| Formula | Symmetry | Case | Theory | Remark | Result |
|---|---|---|---|---|---|
| BaCaS2 | P63/mmc | Y substituting for Ca, 1 in 8 | optB88-vdW | doubtful: it includes the strain energy of another functional's geometry | substitution energy 0.36 eV |
| CaMn4Ge6 | I-42m | - | PBEsol+DMFT | - | largest lasting moment of a d shell in the paramagnet 1.250 μB; largest instantaneous moment of a d shell 2.254 μB; mass enhancement of the quasiparticles 2.475 |